Relaxed structures from a DFT study of In on Si's site near the interface of amorphous SiO2 on amorphous InGaZnO4 (model 2)

They can include metastable forms and reference structures, such as a clean host or a free molecule. Learned potentials proposed many of the starting structures, and made any amorphous part.

A periodic cell (Ga20In21O150Si34Zn20, net moment 1 μB), relaxed in r2SCAN:
245
Lattice="11 0 0 0 11 0 0 0 26.7144" pbc="T T T"
O 7.005 1.493 0.134
In 8.426 5.857 0.14
O 3.514 9.023 0.147
In 10.997 9.008 0.061
Zn 9.035 1.14 0.216
Zn 10.722 3.514 0.593
O 7.234 3.997 0.562
O 6.684 6.947 0.762
O 6.767 9.521 0.918
Zn 5.923 0.249 1.014
O 9.736 10.513 0.977
Ga 2.549 10.493 1.083
Zn 2.671 7.53 1.237
O 9.71 7.751 1.26
Zn 2.354 2.512 1.705
O 3.949 6.196 1.703
O 4.239 0.015 1.771
O 9.554 2.389 1.787
O 1.441 9.151 1.805
O 1.028 4.037 1.997
O 1.628 0.81 2.139
O 9.086 5.3 2.111
In 8.462 9.177 2.241
Zn 10.56 0.673 2.422
Zn 10.69 6.538 2.374
In 7.882 3.401 2.558
In 5.707 6.621 2.606
O 1.476 6.8 2.935
O 3.509 3.265 2.988
In 2.808 5.189 3.167
O 6.6 1.909 3.276
Ga 4.572 10.18 3.413
O 7.465 7.584 3.458
O 8.925 10.744 3.517
O 6.736 5.015 3.642
Ga 1.641 8.545 3.62
In 0.023 3.521 3.74
O 3.545 8.675 3.697
Ga 8.485 5.933 3.845
O 6.362 10.103 3.764
Zn 4.828 2.311 3.968
Zn 1.916 0.757 4.225
O 0.141 1.554 4.221
O 3.871 0.548 4.437
Ga 7.351 0.603 4.392
O 9.119 4.014 4.373
O 10.05 6.719 4.428
O 4.42 6.176 4.456
O 0.933 9.938 4.621
O 1.524 4.572 5.021
Zn 6.902 8.614 5.126
Zn 10.075 10.991 5.111
Ga 5.74 5.072 5.327
Ga 3.712 7.632 5.477
O 8.63 1.267 5.606
O 4.596 3.539 5.581
O 1.792 7.698 5.564
Ga 2.758 3.5 5.998
O 5.027 8.916 5.969
In 0.252 6.249 6.083
O 6.671 6.694 6.145
O 8.333 9.489 6.12
O 6.181 0.898 6.158
O 2.34 1.692 6.183
In 9.001 3.168 6.359
O 7.044 4.194 6.422
In 4.321 10.984 6.434
Ga 1.107 9.386 6.47
O 10.94 10.847 6.899
O 9.576 5.21 7.045
O 3.95 6.607 7.113
Zn 7.845 0.326 7.242
Zn 6.102 2.625 7.194
O 2.705 9.834 7.233
Ga 0.857 1.375 7.304
O 10.873 2.909 7.3
Ga 7.782 5.76 7.315
Zn 5.572 7.659 7.495
O 10.95 8.281 7.585
Ga 9.144 8.827 7.592
O 2.717 3.971 7.767
O 7.988 2.206 8.084
Ga 2.904 5.74 8.307
O 1.047 6.047 8.267
O 8.453 7.299 8.368
O 4.466 0.592 8.495
Zn 0.008 4.38 8.529
Zn 3.295 2.353 8.707
O 8.391 10.095 8.778
O 5.362 3.074 8.915
O 1.63 1.24 8.97
O 5.438 8.707 9.015
O 7.012 5.415 9.06
In 3.586 9.706 9.118
Ga 0.648 7.688 9.362
O 2.533 7.86 9.704
Ga 8.539 2.67 9.758
O 9.406 4.383 9.95
Ga 5.551 4.627 9.859
O 3.827 5.5 9.941
Ga 8.631 6.141 9.863
Zn 9.794 10.677 10.045
O 9.977 1.576 10.07
In 7.04 9.043 10.236
In 5.232 1.373 10.368
Ga 0.752 2.016 10.372
O 0.17 9.301 10.396
O 1.14 3.847 10.491
O 10.492 6.753 10.641
O 3.54 2.544 10.669
O 7.275 2.17 11.044
O 3.512 10.613 10.995
O 7.915 7.274 11.132
Ga 3.59 7.127 11.171
O 6.074 10.654 11.293
Ga 2.873 4.104 11.358
Zn 10.747 4.901 11.409
O 8.65 9.911 11.541
O 5.656 4.729 11.69
In 1.623 10.104 11.693
O 5.288 7.793 11.769
O 0.902 1.045 11.893
In 9.676 8.204 12.138
O 2.669 5.853 12.261
O 2.815 8.437 12.425
In 7.578 0.517 12.468
Zn 6.763 3.417 12.647
In 4.566 9.666 12.623
In 6.7 6.373 12.67
O 8.045 4.776 13.032
O 2.978 3.388 13.1
O 10.746 3.255 13.304
O 0.142 4.747 13.26
Zn 1.637 7.208 13.388
O 6.12 1.839 13.494
O 0.351 8.788 13.47
In 1.497 1.943 13.636
O 8.492 7.449 13.773
O 2.182 10.734 13.777
O 8.975 0.815 13.851
In 3.385 5.009 14.235
O 5.567 10.477 14.194
O 5.205 6.173 14.295
In 9.33 4.269 14.568
Si 1.061 9.866 14.558
Si 5.573 0.988 14.786
O 0.04 10.964 15.115
Si 9.418 0.044 15.173
O 4.095 1.514 15.226
O 2.217 6.526 15.172
Si 8.282 8.042 15.281
O 8.835 9.545 15.301
O 1.772 2.758 15.467
O 7.907 3.198 15.546
O 6.676 8.026 15.507
Si 5.346 7.168 15.596
O 4.117 8.222 15.648
O 1.605 8.997 15.79
O 6.497 1.108 16.114
Si 3.191 2.502 16.118
Si 2.622 7.804 16.136
O 4.006 3.996 16.165
O 10.271 4.99 16.196
O 9.078 0.897 16.48
Si 7.843 1.952 16.535
O 8.9 7.183 16.48
O 5.231 6.216 16.895
Si 9.516 5.887 17.267
Si 4.742 4.784 17.442
O 3.026 2.012 17.62
O 2.601 7.597 17.718
O 5.961 3.955 18.009
O 7.932 2.416 18.093
O 8.321 5.116 18.069
O 0.678 0.876 18.442
O 10.525 6.465 18.388
Si 7.468 3.863 18.615
O 3.66 4.941 18.611
Si 1.947 1.865 18.8
O 1.363 3.289 19.287
Si 2.652 8.001 19.29
O 9.86 9.839 19.356
O 3.052 9.545 19.531
Si 10.827 0.137 19.622
O 2.871 1.185 19.947
Si 10.922 6.696 19.924
O 1.236 7.631 19.95
Si 3.856 5.504 20.131
O 3.748 7.107 20.051
O 7.452 3.863 20.233
O 9.903 1.227 20.408
Si 2.568 10.719 20.55
O 0.18 5.253 20.638
Si 1.294 4.074 20.705
O 5.315 5.239 20.688
O 9.799 7.558 20.718
Si 9.321 9.096 20.739
O 0.971 10.604 20.655
O 2.719 4.788 21.02
O 7.722 9.139 21.052
Si 6.508 4.448 21.407
O 1.036 2.932 21.823
Si 9.368 0.713 21.858
O 9.835 10.12 21.94
O 7.748 0.635 21.971
O 3.204 10.653 22.004
O 5.83 3.247 22.252
O 7.291 5.481 22.341
Si 7.231 10.101 22.291
O 5.641 9.938 22.357
O 10.018 1.659 22.986
Si 4.395 10.669 23.068
Si 0.477 2.338 23.209
O 9.601 5.038 23.441
O 8.742 7.452 23.406
O 4.907 1.127 23.522
Si 5.31 2.675 23.648
Si 8.231 5.915 23.577
O 7.832 9.812 23.777
O 1.38 1.252 24.027
O 3.946 3.406 24.197
O 0.495 3.539 24.272
O 0.93 6.053 24.281
Si 8.844 8.71 24.419
O 3.839 9.913 24.372
Si 10.77 4.943 24.524
O 6.477 2.922 24.759
O 3.228 7.339 24.801
O 10.305 9.172 24.847
O 7.557 5.679 24.996
Si 2.055 6.387 25.393
O 5.579 8.355 25.44
Si 3.991 8.661 25.367
Si 1.213 1.267 25.653
Si 3.458 3.541 25.73
O 8.145 8.24 25.833
O 2.733 4.969 25.932
O 10.24 4.948 26.077
O 10.792 1.828 26.193
O 1.542 10.804 26.247
O 2.389 2.361 26.258
Si 6.38 2.962 26.379
O 1.306 7.16 26.597
Si 6.708 8.289 26.563
O 4.764 3.198 26.677

A periodic cell (Ga20In21O150Si34Zn20, charge +1), relaxed in r2SCAN:
245
Lattice="11 0 0 0 11 0 0 0 26.7144" pbc="T T T"
In 8.366 5.79 0.073
In 0.003 9.054 0.102
Zn 9.022 1.192 0.22
O 6.984 1.478 0.161
O 3.534 9.072 0.176
Zn 10.722 3.555 0.6
O 7.231 3.969 0.55
O 6.681 6.919 0.752
O 6.787 9.5 0.925
Zn 5.889 0.19 0.952
O 9.73 10.586 1.029
Ga 2.559 10.538 1.114
Zn 2.674 7.582 1.252
O 9.745 7.87 1.355
Zn 2.354 2.557 1.694
O 3.944 6.23 1.687
O 4.24 0.071 1.804
O 9.552 2.432 1.795
O 1.45 9.205 1.831
O 1.025 4.08 2.01
O 9.074 5.35 2.079
O 1.633 0.86 2.196
In 8.454 9.236 2.293
Zn 10.698 6.567 2.357
Zn 10.557 0.745 2.452
In 7.885 3.439 2.574
In 5.708 6.643 2.592
O 1.487 6.847 2.922
O 3.497 3.297 2.994
In 2.812 5.232 3.165
O 6.611 1.998 3.377
Ga 4.588 10.236 3.446
O 7.458 7.627 3.459
O 8.961 10.843 3.546
O 6.749 5.057 3.633
Ga 1.631 8.589 3.642
O 3.544 8.738 3.696
In 0.045 3.593 3.77
Ga 8.489 5.979 3.826
O 6.394 10.172 3.752
Zn 4.811 2.366 3.997
O 0.135 1.612 4.237
Zn 1.931 0.845 4.284
O 9.134 4.049 4.38
O 4.429 6.222 4.413
O 10.068 6.727 4.412
O 3.887 0.586 4.497
Ga 7.344 0.668 4.452
O 0.906 10.006 4.63
O 1.531 4.638 5.038
Zn 6.902 8.646 5.12
Zn 10.081 0.012 5.155
Ga 5.734 5.117 5.317
Ga 3.718 7.68 5.444
O 1.798 7.761 5.529
O 4.582 3.603 5.594
O 8.668 1.3 5.67
O 5.048 8.968 5.943
O 8.37 9.531 6.049
Ga 2.758 3.603 6.064
In 0.231 6.312 6.113
O 6.654 6.708 6.122
O 6.219 0.929 6.2
O 2.313 1.791 6.165
In 9.036 3.252 6.394
O 7.043 4.206 6.39
Ga 1.108 9.441 6.471
In 4.358 10.994 6.494
O 10.98 10.938 6.91
O 3.97 6.638 7.028
O 9.542 5.288 7.064
Zn 6.13 2.673 7.209
O 2.713 9.858 7.245
Zn 7.888 0.382 7.309
Ga 0.878 1.472 7.341
Ga 7.744 5.775 7.321
O 10.889 3.004 7.36
O 10.885 8.281 7.43
Zn 5.568 7.692 7.479
Ga 9.074 8.811 7.555
O 2.774 4.06 7.834
O 7.99 2.27 8.108
O 1.065 6.07 8.162
Ga 2.952 5.899 8.341
O 8.27 7.361 8.351
O 4.461 0.592 8.547
Zn 0.113 4.418 8.681
O 8.383 10.107 8.741
Zn 3.372 2.453 8.784
O 5.355 3.061 8.929
O 1.711 1.404 8.978
O 5.441 8.729 8.999
O 7.143 5.251 9.065
Ga 0.648 7.76 9.235
In 3.558 9.675 9.158
O 2.569 7.722 9.555
Ga 8.604 2.675 9.797
O 4.047 5.636 9.84
Ga 8.721 6.136 9.824
Ga 5.618 4.625 9.905
O 10.005 1.502 10.025
O 9.507 4.358 10.038
O 0.474 9.523 9.965
Zn 9.831 10.569 10.023
O 10.387 6.957 10.327
In 7.053 8.942 10.251
In 5.306 1.304 10.416
Ga 0.738 1.974 10.427
O 1.141 3.815 10.6
O 3.672 2.557 10.741
O 7.334 2.114 11.045
O 3.488 10.517 11.04
Ga 3.61 7.05 11.141
O 7.855 7.141 11.12
O 6.088 10.57 11.271
Ga 2.817 3.939 11.536
O 8.74 9.725 11.479
O 5.717 4.651 11.741
Zn 10.664 4.66 11.742
In 1.547 10.014 11.683
O 5.228 7.814 11.82
O 0.966 1.006 11.934
O 2.848 5.677 12.233
In 9.614 7.902 12.271
O 2.644 8.225 12.325
In 7.587 0.346 12.443
Zn 6.924 3.382 12.696
In 6.64 6.381 12.693
In 4.366 9.595 12.765
O 8.075 4.839 13.036
O 10.669 6.176 13
O 10.692 3.337 13.185
Zn 1.399 6.97 13.248
O 2.85 3.305 13.278
O 0.257 9.011 13.259
O 6.125 1.816 13.407
In 1.171 1.978 13.729
O 8.96 0.677 13.811
O 8.103 7.664 13.788
O 2.368 10.516 13.755
O 5.62 10.463 14.14
In 3.505 5.013 14.229
O 5.279 6.221 14.374
Si 1.085 9.821 14.446
In 9.54 4.468 14.469
Si 5.617 0.984 14.726
O 0.14 0.03 14.979
O 2.208 6.435 15.088
Si 9.498 0.007 15.15
O 4.159 1.469 15.252
O 8.102 3.247 15.406
Si 8.163 8.105 15.351
O 8.94 9.515 15.438
O 1.703 2.535 15.58
O 4.02 8.23 15.579
Si 5.298 7.229 15.683
O 1.417 8.843 15.673
O 6.607 8.127 15.828
O 6.633 1.179 15.978
Si 2.524 7.735 16.04
Si 3.184 2.409 16.117
O 3.942 3.953 16.137
O 10.325 4.906 16.283
O 8.901 7.056 16.307
O 9.208 0.95 16.409
Si 7.978 2.009 16.419
O 5.061 6.226 16.926
Si 9.501 5.875 17.255
Si 4.673 4.744 17.42
O 2.514 7.574 17.634
O 3.089 1.98 17.652
O 5.956 3.948 17.895
O 7.997 2.48 17.974
O 8.281 5.153 18.049
O 10.454 6.537 18.372
O 0.701 0.857 18.456
Si 7.441 3.873 18.549
O 3.638 4.835 18.632
Si 1.983 1.837 18.812
Si 2.624 7.979 19.204
O 1.391 3.259 19.297
O 9.85 9.843 19.377
O 3.021 9.524 19.458
Si 10.838 0.129 19.634
Si 10.903 6.701 19.906
O 3.748 7.091 19.93
O 1.236 7.603 19.918
O 2.882 1.147 19.977
Si 3.838 5.497 20.109
O 7.387 3.83 20.165
O 9.923 1.223 20.43
Si 2.568 10.663 20.53
O 0.151 5.234 20.576
Si 1.288 4.078 20.69
O 5.296 5.261 20.688
O 9.815 7.562 20.746
O 0.971 10.567 20.662
Si 9.331 9.098 20.766
O 2.69 4.831 21.025
O 7.733 9.136 21.092
Si 6.506 4.462 21.366
O 1.035 2.958 21.835
Si 9.387 0.714 21.882
O 7.767 0.636 22.015
O 9.845 10.12 21.973
O 3.209 10.531 21.982
O 7.355 5.496 22.248
O 5.845 3.293 22.267
Si 7.249 10.102 22.327
O 5.661 9.942 22.404
O 10.034 1.67 23.009
Si 4.383 10.666 23.053
Si 0.488 2.359 23.218
O 4.829 1.164 23.437
O 9.623 5.032 23.428
O 8.786 7.445 23.422
Si 8.248 5.908 23.524
Si 5.286 2.689 23.629
O 7.84 9.797 23.82
O 1.389 1.274 24.048
O 3.941 3.438 24.207
O 0.518 3.558 24.291
O 0.928 6.088 24.304
Si 8.862 8.698 24.439
O 3.856 9.963 24.406
Si 10.782 4.961 24.521
O 6.445 2.862 24.766
O 3.223 7.384 24.835
O 7.523 5.641 24.918
O 10.303 9.201 24.897
Si 2.05 6.424 25.416
Si 4 8.701 25.387
O 5.587 8.376 25.46
Si 1.207 1.303 25.668
Si 3.453 3.576 25.736
O 8.169 8.177 25.849
O 2.729 5.004 25.951
O 10.228 4.971 26.072
O 10.784 1.861 26.212
O 2.378 2.4 26.283
O 1.534 10.849 26.293
Si 6.354 2.937 26.38
O 1.301 7.196 26.625
Si 6.727 8.269 26.566
O 4.75 3.215 26.693

A periodic cell (Ga20In21O150Si34Zn20, charge +1), relaxed in HSE06:
245
Lattice="11 0 0 0 11 0 0 0 26.7144" pbc="T T T"
O 6.969 1.446 0.131
In 8.364 5.743 0.08
O 3.53 9.042 0.129
In 10.998 9.027 0.067
Zn 9.026 1.147 0.193
Zn 10.725 3.518 0.584
O 7.221 3.934 0.56
O 6.702 6.887 0.756
Zn 5.883 0.135 0.9
O 6.784 9.451 0.922
O 9.741 10.541 0.975
Ga 2.555 10.511 1.079
Zn 2.691 7.556 1.217
O 9.768 7.831 1.325
Zn 2.359 2.546 1.702
O 3.97 6.238 1.735
O 4.246 0 1.777
O 9.541 2.4 1.766
O 1.473 9.165 1.805
O 1.015 4.062 2.004
O 1.651 0.834 2.143
O 9.069 5.321 2.07
In 8.489 9.202 2.238
Zn 10.717 6.536 2.332
Zn 10.571 0.706 2.397
In 7.9 3.407 2.566
In 5.737 6.628 2.606
O 3.467 3.293 3.041
O 1.491 6.816 2.958
In 2.83 5.231 3.174
O 6.619 1.978 3.352
Ga 4.573 10.208 3.432
O 7.466 7.606 3.456
O 8.918 10.755 3.523
O 6.76 5.043 3.647
Ga 1.647 8.569 3.614
In 0.049 3.534 3.742
O 3.539 8.712 3.745
Ga 8.501 5.961 3.799
O 6.356 10.133 3.793
Zn 4.826 2.345 3.982
Zn 1.923 0.772 4.224
O 0.147 1.575 4.204
O 9.152 4.021 4.35
Ga 7.362 0.623 4.389
O 10.061 6.709 4.412
O 3.881 0.571 4.464
O 4.434 6.204 4.466
O 0.945 9.946 4.631
O 1.517 4.599 5.04
Zn 10.091 0.019 5.1
Zn 6.911 8.638 5.129
Ga 5.763 5.103 5.325
Ga 3.71 7.658 5.481
O 8.633 1.276 5.614
O 4.609 3.589 5.596
O 1.776 7.714 5.597
Ga 2.774 3.537 6.003
In 0.269 6.25 6.039
O 5.033 8.933 5.988
O 8.34 9.494 6.15
O 6.186 0.912 6.195
O 2.333 1.744 6.177
O 6.669 6.703 6.167
In 9.004 3.177 6.332
O 7.079 4.212 6.41
In 4.347 10.989 6.447
Ga 1.12 9.413 6.484
O 10.966 10.882 6.886
O 9.602 5.232 7.005
O 3.922 6.651 7.119
Zn 7.858 0.334 7.243
Zn 6.126 2.653 7.19
O 2.721 9.867 7.245
Ga 0.865 1.413 7.297
O 10.848 2.922 7.304
Ga 7.806 5.772 7.303
Zn 5.556 7.668 7.502
Ga 9.153 8.839 7.614
O 10.966 8.354 7.651
O 2.72 4.006 7.77
O 8.003 2.224 8.089
Ga 2.892 5.77 8.309
O 1.037 6.077 8.275
O 8.502 7.285 8.357
O 4.459 0.615 8.513
Zn 10.975 4.423 8.486
Zn 3.287 2.394 8.731
O 8.383 10.089 8.801
O 5.376 3.108 8.907
O 1.623 1.295 8.969
O 7.012 5.442 9.041
O 5.435 8.726 9.025
In 3.593 9.727 9.121
Ga 0.637 7.714 9.381
O 2.507 7.903 9.725
Ga 8.541 2.681 9.76
Ga 5.545 4.664 9.848
O 9.397 4.407 9.939
O 3.851 5.567 9.916
Ga 8.614 6.158 9.86
O 9.97 1.59 10.098
Zn 9.758 10.695 10.082
In 5.269 1.423 10.334
In 7.015 9.066 10.252
Ga 0.741 2.029 10.381
O 1.148 3.848 10.522
O 0.131 9.311 10.465
O 3.6 2.599 10.686
O 10.483 6.777 10.665
O 7.279 2.178 11.049
O 3.477 10.597 10.992
O 7.904 7.296 11.119
Ga 3.594 7.131 11.165
O 6.043 10.693 11.263
Ga 2.848 4.09 11.413
Zn 10.742 4.912 11.393
O 8.595 9.918 11.55
O 5.697 4.764 11.669
In 1.613 10.105 11.709
O 5.287 7.817 11.768
O 0.929 1.062 11.895
In 9.653 8.237 12.13
O 2.705 5.842 12.262
O 2.815 8.431 12.422
In 7.517 0.513 12.497
In 4.545 9.674 12.598
Zn 6.767 3.44 12.653
In 6.704 6.394 12.673
O 2.936 3.391 13.148
O 8.026 4.802 13.094
O 0.104 4.737 13.244
O 10.738 3.287 13.33
Zn 1.676 7.203 13.408
O 6.107 1.863 13.502
O 0.331 8.737 13.454
In 1.455 1.937 13.661
O 8.46 7.497 13.74
O 2.136 10.699 13.767
O 8.928 0.723 13.862
O 5.574 10.495 14.129
In 3.414 4.995 14.262
O 5.201 6.171 14.281
Si 1.026 9.824 14.549
In 9.312 4.245 14.606
Si 5.566 0.986 14.778
O 0.01 10.92 15.103
O 4.089 1.488 15.228
O 2.238 6.501 15.169
Si 9.391 10.995 15.198
Si 8.266 8.01 15.281
O 8.84 9.494 15.371
O 1.745 2.659 15.505
O 7.904 3.144 15.543
O 6.663 8.005 15.506
Si 5.332 7.155 15.593
O 4.109 8.213 15.636
O 1.584 8.948 15.763
O 6.492 1.064 16.099
Si 3.177 2.455 16.136
Si 2.623 7.785 16.135
O 3.971 3.966 16.165
O 10.285 4.936 16.213
O 8.873 7.083 16.424
O 9.068 0.865 16.491
Si 7.829 1.91 16.54
O 5.193 6.186 16.869
Si 9.513 5.837 17.268
Si 4.721 4.758 17.439
O 3.047 1.982 17.642
O 2.604 7.585 17.709
O 5.954 3.94 17.978
O 7.896 2.374 18.092
O 8.323 5.062 18.061
O 10.495 6.464 18.378
O 0.694 0.855 18.454
Si 7.449 3.827 18.606
O 3.657 4.928 18.614
Si 1.961 1.838 18.819
O 1.381 3.263 19.295
Si 2.651 7.985 19.283
O 9.867 9.827 19.355
O 3.049 9.527 19.517
Si 10.838 0.117 19.628
Si 10.916 6.684 19.91
O 1.234 7.607 19.923
O 2.88 1.156 19.965
O 3.747 7.095 20.042
Si 3.851 5.496 20.132
O 7.426 3.833 20.217
O 9.915 1.208 20.411
O 0.179 5.237 20.608
Si 2.572 10.686 20.551
Si 1.296 4.066 20.699
O 5.308 5.231 20.684
O 9.809 7.549 20.713
Si 9.33 9.084 20.735
O 0.977 10.577 20.657
O 2.713 4.787 21.019
O 7.734 9.126 21.048
Si 6.506 4.445 21.393
O 1.034 2.94 21.829
Si 9.383 0.695 21.859
O 9.841 10.103 21.938
O 7.767 0.617 21.985
O 3.209 10.592 22.001
O 5.84 3.262 22.265
O 7.315 5.487 22.288
O 5.663 9.934 22.346
Si 7.252 10.083 22.289
O 10.032 1.643 22.984
Si 4.411 10.653 23.046
Si 0.478 2.339 23.207
O 9.602 5.024 23.433
O 8.765 7.43 23.405
O 4.886 1.127 23.477
Si 8.233 5.901 23.541
Si 5.302 2.665 23.636
O 7.838 9.777 23.781
O 1.386 1.264 24.031
O 3.946 3.4 24.194
O 0.489 3.536 24.274
O 0.925 6.05 24.29
Si 8.854 8.682 24.419
O 3.893 9.911 24.372
Si 10.766 4.94 24.516
O 6.456 2.875 24.765
O 3.221 7.349 24.791
O 7.524 5.643 24.939
O 10.3 9.162 24.866
Si 2.056 6.393 25.387
Si 4.007 8.653 25.356
O 5.585 8.309 25.458
Si 1.215 1.284 25.651
Si 3.457 3.549 25.718
O 8.163 8.18 25.83
O 2.75 4.983 25.924
O 10.222 4.947 26.065
O 10.795 1.836 26.194
O 2.38 2.386 26.262
O 1.548 10.827 26.253
Si 6.351 2.911 26.378
O 1.319 7.162 26.6
Si 6.731 8.227 26.557
O 4.747 3.188 26.68

A periodic cell (Ga20In21O150Si34Zn20, charge -1), relaxed in HSE06:
245
Lattice="11 0 0 0 11 0 0 0 26.7144" pbc="T T T"
O 6.942 1.428 0.125
In 8.331 5.718 0.07
In 10.994 9.045 0.101
O 3.528 9.08 0.131
Zn 9.005 1.156 0.203
O 7.208 3.918 0.539
Zn 10.689 3.532 0.621
O 6.691 6.89 0.738
O 6.806 9.463 0.923
Zn 5.885 0.138 0.975
O 9.736 10.563 0.983
Ga 2.54 10.548 1.105
Zn 2.687 7.587 1.238
O 9.768 7.868 1.364
O 9.484 2.402 1.739
Zn 2.319 2.58 1.732
O 3.973 6.261 1.704
O 4.226 0.035 1.803
O 1.46 9.194 1.807
O 0.969 4.077 2.03
O 9.042 5.332 2.057
O 1.629 0.866 2.156
In 8.493 9.241 2.281
Zn 10.545 0.756 2.428
Zn 10.704 6.546 2.356
In 7.885 3.422 2.596
In 5.73 6.649 2.602
O 1.502 6.842 2.915
O 3.517 3.354 2.951
In 2.847 5.268 3.193
O 6.59 2.005 3.373
O 7.464 7.63 3.449
Ga 4.558 10.256 3.472
O 8.911 10.826 3.531
O 6.749 5.063 3.637
Ga 1.632 8.586 3.632
O 3.531 8.751 3.708
In 0.07 3.62 3.833
Ga 8.49 5.97 3.813
O 6.355 10.187 3.759
Zn 4.788 2.393 4.007
O 0.135 1.64 4.204
Zn 1.903 0.826 4.277
Ga 7.34 0.671 4.445
O 9.135 4.048 4.363
O 4.438 6.256 4.412
O 10.077 6.691 4.392
O 3.864 0.612 4.506
O 0.919 10.004 4.604
Zn 10.071 0.088 5.13
O 1.538 4.656 5.053
Zn 6.886 8.671 5.11
Ga 5.728 5.131 5.326
Ga 3.703 7.706 5.45
O 1.778 7.765 5.524
O 8.63 1.354 5.641
O 4.546 3.655 5.565
O 5.032 8.986 5.948
Ga 2.751 3.623 6.102
In 0.214 6.339 6.127
O 6.634 6.706 6.126
O 8.325 9.546 6.077
O 6.19 0.936 6.218
O 2.308 1.822 6.195
In 9.027 3.255 6.405
O 7.031 4.206 6.393
In 4.341 0.019 6.505
Ga 1.091 9.472 6.452
O 10.986 10.96 6.889
O 9.524 5.304 7.022
O 3.946 6.669 7.019
O 2.705 9.857 7.235
Zn 7.894 0.387 7.287
Zn 6.175 2.663 7.258
Ga 7.733 5.775 7.315
Ga 0.869 1.487 7.356
O 10.886 3.029 7.366
O 10.869 8.306 7.418
Zn 5.552 7.708 7.481
Ga 9.05 8.818 7.561
O 2.772 4.102 7.86
O 8.05 2.267 8.121
O 1.045 6.086 8.159
Ga 2.942 5.94 8.344
O 8.244 7.363 8.33
O 4.434 0.581 8.555
Zn 0.13 4.419 8.72
Zn 3.329 2.475 8.819
O 8.377 10.103 8.755
O 1.662 1.408 9.001
O 5.38 3.053 8.958
O 5.431 8.732 9.017
O 7.153 5.255 9.059
In 3.548 9.677 9.148
Ga 0.636 7.79 9.225
O 2.551 7.728 9.543
Ga 8.612 2.678 9.81
O 4.103 5.711 9.791
Ga 8.709 6.152 9.813
Ga 5.616 4.628 9.893
O 0.478 9.54 9.992
Zn 9.819 10.559 10.029
O 9.984 1.495 10.117
O 9.501 4.369 10.062
O 10.331 7.027 10.263
In 7.029 8.948 10.275
In 5.3 1.335 10.378
Ga 0.728 1.953 10.467
O 1.117 3.792 10.664
O 3.665 2.547 10.781
O 3.463 10.486 11.031
O 7.338 2.113 11.061
Ga 3.64 7.04 11.13
O 7.844 7.137 11.131
O 6.079 10.608 11.26
O 8.709 9.717 11.49
Ga 2.798 3.89 11.59
O 5.728 4.673 11.722
In 1.544 10.017 11.709
Zn 10.613 4.614 11.824
O 5.247 7.812 11.831
O 0.989 1.011 11.986
O 2.899 5.655 12.213
In 9.604 7.902 12.265
O 2.66 8.214 12.307
In 7.598 0.367 12.425
Zn 6.862 3.363 12.678
In 6.66 6.353 12.707
In 4.369 9.588 12.718
O 10.705 6.226 12.89
O 8.017 4.796 13.166
Zn 1.413 6.966 13.2
O 10.613 3.282 13.256
O 0.249 9.02 13.261
O 2.794 3.34 13.352
O 6.18 1.759 13.471
In 1.14 2.003 13.772
O 8.117 7.633 13.817
O 2.352 10.491 13.777
O 8.878 0.521 13.903
O 5.545 10.409 14.146
In 3.51 5.037 14.224
O 5.266 6.231 14.383
Si 1.067 9.811 14.458
In 9.403 4.252 14.587
Si 5.618 0.909 14.751
O 0.109 10.991 15.028
O 2.213 6.439 15.071
O 4.179 1.477 15.248
Si 9.476 10.899 15.227
Si 8.158 8.026 15.387
O 9.01 9.382 15.545
O 1.699 2.439 15.641
O 8.021 3.106 15.565
O 4.011 8.223 15.623
Si 5.29 7.23 15.692
O 1.404 8.828 15.685
O 6.593 8.131 15.829
Si 2.512 7.723 16.032
O 6.583 0.983 16.054
Si 3.198 2.392 16.117
O 3.935 3.948 16.142
O 10.364 4.91 16.234
O 8.762 6.925 16.377
O 9.159 0.816 16.501
Si 7.899 1.844 16.51
O 5.069 6.214 16.93
Si 9.518 5.781 17.251
Si 4.694 4.727 17.409
O 2.491 7.532 17.626
O 3.15 1.979 17.666
O 5.987 3.953 17.878
O 7.869 2.288 18.082
O 8.404 4.956 18.102
O 0.747 0.843 18.446
O 10.448 6.509 18.357
Si 7.446 3.757 18.562
O 3.678 4.814 18.64
Si 2.028 1.822 18.801
Si 2.62 7.952 19.18
O 1.426 3.235 19.299
O 9.886 9.831 19.349
O 3.02 9.497 19.421
Si 10.872 0.115 19.608
Si 10.907 6.678 19.879
O 3.749 7.08 19.917
O 1.239 7.579 19.905
O 2.913 1.118 19.968
Si 3.854 5.49 20.105
O 7.346 3.773 20.179
O 9.954 1.208 20.398
Si 2.59 10.633 20.502
O 0.167 5.215 20.553
O 0.996 10.552 20.644
Si 1.306 4.067 20.678
O 5.3 5.277 20.715
O 9.831 7.553 20.721
Si 9.358 9.089 20.731
O 2.701 4.827 21.015
O 7.762 9.134 21.052
Si 6.494 4.438 21.369
Si 9.413 0.704 21.845
O 1.051 2.957 21.828
O 9.867 10.112 21.934
O 3.246 10.476 21.941
O 7.797 0.624 21.977
O 7.364 5.453 22.244
O 5.813 3.283 22.265
Si 7.29 10.09 22.297
O 5.703 9.935 22.368
O 10.047 1.663 22.968
Si 4.412 10.633 23.017
Si 0.494 2.357 23.206
O 4.826 1.139 23.397
O 9.629 5.037 23.424
O 8.752 7.428 23.395
Si 8.245 5.889 23.519
Si 5.267 2.662 23.622
O 7.882 9.789 23.785
O 1.385 1.274 24.035
O 3.922 3.401 24.193
O 0.507 3.554 24.27
O 0.935 6.067 24.299
Si 8.87 8.668 24.425
O 3.894 9.922 24.358
Si 10.78 4.954 24.525
O 6.425 2.831 24.753
O 3.234 7.37 24.801
O 7.522 5.617 24.906
O 10.32 9.127 24.878
Si 2.064 6.417 25.399
Si 4.01 8.681 25.369
O 5.592 8.348 25.463
Si 1.2 1.307 25.66
Si 3.442 3.559 25.723
O 8.165 8.164 25.823
O 2.756 5.002 25.921
O 10.214 4.955 26.062
O 10.775 1.859 26.181
O 2.357 2.412 26.263
O 1.543 10.854 26.262
Si 6.333 2.89 26.371
O 1.323 7.188 26.601
Si 6.739 8.242 26.564
O 4.736 3.188 26.667
